{"compound": "amorphous oxide with a metal composition of In:Ga:Zn = 10:1:1", "system": "In atom (with a share of the trapped electrons; neighbours O at 2.12, 2.14, 2.15, 2.21 and 2.25 Å; nearest metal Zn at 3.18 Å; 2.26 Å from the defect) at an O vacancy (charge 0; the missing O was bonded to 4 In; nearest metals In at 1.7 Å, In at 2.3 Å, In at 2.6 Å, In at 2.7 Å and Ga at 3.4 Å)", "method": "r2SCAN", "remark": "such values missed their lab check, which had only other elements; a learned potential made the glass; it may ionize in a larger cell", "quadrupole coupling constant C_Q of ¹¹⁵In [MHz]": -92, "electric field gradient asymmetry parameter": 0.61}
{"compound": "glassy InGaZnO4", "system": "In atom (bonded to 5 O at 2.05 to 2.18 Å), defect-free, quenched sample 1", "method": "HSE06 on r²SCAN geometries", "remark": "such values missed their lab check, which had only other elements; a learned potential made the glass", "quadrupole coupling constant C_Q of ¹¹⁵In [MHz]": 248}
{"compound": "a-In-Zn-O (cation ratio In:Zn = 1:1)", "system": "In atom (bonded to 5 O; to 4 O without the defect; 2.72 Å from the defect) at interstitial H (charge -1; as a hydroxyl; nearest metals In at 2.7 Å, In at 2.7 Å, In at 2.9 Å, In at 3.1 Å and Zn at 3.1 Å)", "method": "r2SCAN", "remark": "such values missed their lab check, which had only other elements; a learned potential made the glass; it may ionize in a larger cell; metals trap two of the electrons, and in HSE06 such forms are almost never as stable as charge +1; includes a lasting rearrangement of the glass", "quadrupole coupling constant C_Q of ¹¹⁵In [MHz]": -191, "electric field gradient asymmetry parameter": 0.89}
{"compound": "amorphous In-Ga-Zn oxide (In:Ga:Zn = 1:1:4)", "system": "In atom (bonded to 6 O at 2.11 to 2.59 Å), defect-free, quenched sample 2", "method": "r²SCAN with semicore states", "remark": "such values missed their lab check, which had only other elements; a learned potential made the glass", "quadrupole coupling constant C_Q of ¹¹⁵In [MHz]": 259}
{"compound": "a-In-Zn-O (cation ratio In:Zn = 1:2)", "system": "In atom (bonded to 6 O at 2.06 to 2.60 Å), defect-free, quenched sample 1", "method": "r²SCAN with semicore states", "remark": "such values missed their lab check, which had only other elements; a learned potential made the glass", "quadrupole coupling constant C_Q of ¹¹⁵In [MHz]": -328}
{"compound": "amorphous oxide with a metal composition of In:Ga:Zn = 2:1:1", "system": "In atom (bonded to 6 O; 3.80 Å from the defect) at an O vacancy (charge +2; the missing O was bonded to 2 In and 1 Ga; nearest metals In at 2.2 Å, Ga at 2.9 Å, Zn at 3.2 Å, In at 3.4 Å and Ga at 3.8 Å)", "method": "LAK on r²SCAN geometries", "remark": "such values missed their lab check, which had only other elements; a learned potential made the glass; the sign means little, as η is near 1", "quadrupole coupling constant C_Q of ¹¹⁵In [MHz]": 221}
{"compound": "a-In-Ga-O (cation ratio In:Ga = 1:2)", "system": "In atom (bonded to 6 O; to 5 O without the defect; 3.06 Å from the defect) at interstitial H (charge -1; as a hydroxyl; nearest metals Ga at 2.3 Å, Ga at 2.5 Å, In at 2.7 Å, Ga at 2.9 Å and In at 3.1 Å)", "method": "HSE06 on r²SCAN geometries", "remark": "such values missed their lab check, which had only other elements; a learned potential made the glass; metals trap two of the electrons, and in HSE06 such forms are almost never as stable as charge +1; the sign means little, as η is near 1", "quadrupole coupling constant C_Q of ¹¹⁵In [MHz]": 235}
{"compound": "amorphous oxide with a metal composition of In:Ga:Zn = 5:1:3", "system": "In atom (bonded to 6 O; 3.79 Å from the defect) at an O vacancy (charge +2; the missing O was bonded to 3 In and 1 Zn; nearest metals In at 2.3 Å, In at 2.7 Å, Zn at 2.7 Å, In at 2.8 Å and In at 3.4 Å)", "method": "HSE06 on r²SCAN geometries", "remark": "such values missed their lab check, which had only other elements; a learned potential made the glass; includes a lasting rearrangement of the glass; the sign means little, as η is near 1", "quadrupole coupling constant C_Q of ¹¹⁵In [MHz]": 78}
{"compound": "amorphous oxide with a metal composition of In:Ga:Zn = 1:1:2", "system": "In atom (bonded to 6 O; 3.62 Å from the defect) at an O vacancy (charge 0; the missing O was bonded to 1 Ga and 3 Zn; nearest metals Ga at 1.4 Å, Zn at 1.7 Å, Zn at 2.0 Å, Zn at 2.2 Å and In at 2.9 Å)", "method": "r2SCAN", "remark": "such values missed their lab check, which had only other elements; a learned potential made the glass", "quadrupole coupling constant C_Q of ¹¹⁵In [MHz]": 324, "electric field gradient asymmetry parameter": 0.18}
{"compound": "amorphous oxide with a metal composition of In:Ga:Zn = 2:2:1", "system": "In atom (bonded to 6 O at 2.06 to 2.36 Å), defect-free, quenched sample 7", "method": "r²SCAN with semicore states", "remark": "such values missed their lab check, which had only other elements; a learned potential made the glass; the sign means little, as η is near 1", "quadrupole coupling constant C_Q of ¹¹⁵In [MHz]": -300}
{"compound": "a-In-Ga-O (cation ratio In:Ga = 2:1)", "system": "In atom (bonded to 5 O and 1 H; to 5 O without the defect; 2.43 Å from the defect) at interstitial H (charge -1; as H on metal; nearest metals In at 1.9 Å, In at 2.0 Å, In at 2.4 Å, Ga at 2.7 Å and Ga at 3.2 Å)", "method": "HSE06 on r²SCAN geometries", "remark": "such values missed their lab check, which had only other elements; a learned potential made the glass; usually not the lowest form at this charge", "quadrupole coupling constant C_Q of ¹¹⁵In [MHz]": 276}
{"compound": "amorphous oxide with a metal composition of In:Ga:Zn = 2:3:1", "system": "In atom (bonded to 5 O; 3.52 Å from the defect) at an O vacancy holding one H (charge +1; as H on metal; the missing O was bonded to 2 In and 1 Ga; nearest metals Ga at 1.7 Å, In at 2.1 Å, In at 3.3 Å, In at 3.5 Å and Ga at 3.6 Å)", "method": "HSE06 on r²SCAN geometries", "remark": "such values missed their lab check, which had only other elements; a learned potential made the glass", "quadrupole coupling constant C_Q of ¹¹⁵In [MHz]": -250}
{"compound": "glassy In2O3", "system": "In atom (bonded to 6 O; 3.84 Å from the defect) at interstitial H (charge +1; as a hydroxyl; nearest metals In at 2.9 Å, In at 2.9 Å, In at 2.9 Å, In at 3.1 Å and In at 3.1 Å)", "method": "HSE06 on r²SCAN geometries", "remark": "such values missed their lab check, which had only other elements; a learned potential made the glass", "quadrupole coupling constant C_Q of ¹¹⁵In [MHz]": 221}
{"compound": "a-In-Ga-O (cation ratio In:Ga = 3:1)", "system": "In atom (bonded to 6 O; 3.92 Å from the defect) at an O vacancy holding one H (charge +1; as H on metal; the missing O was bonded to 1 In and 2 Ga; nearest metals Ga at 2.1 Å, In at 2.3 Å, Ga at 2.7 Å, Ga at 3.3 Å and In at 3.5 Å)", "method": "LAK on r²SCAN geometries", "remark": "such values missed their lab check, which had only other elements; a learned potential made the glass", "quadrupole coupling constant C_Q of ¹¹⁵In [MHz]": -183}
{"compound": "amorphous oxide with a metal composition of In:Ga:Zn = 3:1:1", "system": "In atom (bonded to 6 O; 3.72 Å from the defect) at an O vacancy holding one H (charge +1; as H on metal; the missing O was bonded to 3 In; nearest metals In at 2.1 Å, In at 2.1 Å, In at 2.1 Å, Ga at 3.5 Å and In at 3.8 Å)", "method": "r2SCAN", "remark": "such values missed their lab check, which had only other elements; a learned potential made the glass", "quadrupole coupling constant C_Q of ¹¹⁵In [MHz]": 215, "electric field gradient asymmetry parameter": 0.70}
{"compound": "amorphous oxide with a metal composition of In:Ga:Zn = 1:4:1", "system": "In atom (bonded to 5 O; 3.11 Å from the defect) at an O vacancy holding two H (charge +2; as one H on metal and a hydroxyl; the missing O was bonded to 3 Ga; nearest metals Ga at 1.8 Å, Ga at 2.4 Å, Ga at 2.8 Å, Ga at 2.9 Å and Ga at 3.1 Å)", "method": "r2SCAN", "remark": "such values missed their lab check, which had only other elements; a learned potential made the glass", "quadrupole coupling constant C_Q of ¹¹⁵In [MHz]": 379, "electric field gradient asymmetry parameter": 0.56}
{"compound": "a-In-Zn-O (cation ratio In:Zn = 1:3)", "system": "In atom (bonded to 6 O; 3.31 Å from the defect) at interstitial H (charge -1; as a hydroxyl; nearest metals Zn at 2.2 Å, Zn at 2.4 Å, Zn at 2.4 Å, In at 2.6 Å and Zn at 2.7 Å)", "method": "LAK on r²SCAN geometries", "remark": "such values missed their lab check, which had only other elements; a learned potential made the glass; it may ionize in a larger cell; metals trap two of the electrons, and in HSE06 such forms are almost never as stable as charge +1; includes a lasting rearrangement of the glass", "quadrupole coupling constant C_Q of ¹¹⁵In [MHz]": -287}
{"compound": "amorphous oxide with a metal composition of In:Ga:Zn = 5:1:6", "system": "In atom (bonded to 6 O; 2.56 Å from the defect) at interstitial H (charge -1; as a hydroxyl; nearest metals In at 2.5 Å, In at 2.6 Å, Zn at 2.6 Å, Zn at 2.7 Å and In at 2.9 Å)", "method": "LAK on r²SCAN geometries", "remark": "such values missed their lab check, which had only other elements; a learned potential made the glass; it may ionize in a larger cell; metals trap two of the electrons, and in HSE06 such forms are almost never as stable as charge +1; includes a lasting rearrangement of the glass", "quadrupole coupling constant C_Q of ¹¹⁵In [MHz]": 271}
{"compound": "a-In-Zn-O (cation ratio In:Zn = 2:1)", "system": "In atom (bonded to 4 O and 1 H; to 5 O without the defect; 1.87 Å from the defect) at an O vacancy holding two H (charge 0; as two H on metals; the missing O was bonded to 2 In and 2 Zn; nearest metals In at 2.1 Å, Zn at 2.2 Å, Zn at 2.3 Å, In at 2.3 Å and Zn at 3.3 Å)", "method": "LAK on r²SCAN geometries", "remark": "such values missed their lab check, which had only other elements; a learned potential made the glass", "quadrupole coupling constant C_Q of ¹¹⁵In [MHz]": 293}
{"compound": "a-In-Ga-O (cation ratio In:Ga = 1:1)", "system": "In atom (bonded to 5 O; 3.95 Å from the defect) at interstitial H (charge -1; as H on metal; nearest metals In at 1.8 Å, Ga at 2.3 Å, Ga at 2.9 Å, In at 3.0 Å and Ga at 3.2 Å)", "method": "HSE06 on r²SCAN geometries", "remark": "such values missed their lab check, which had only other elements; a learned potential made the glass; usually not the lowest form at this charge", "quadrupole coupling constant C_Q of ¹¹⁵In [MHz]": 191}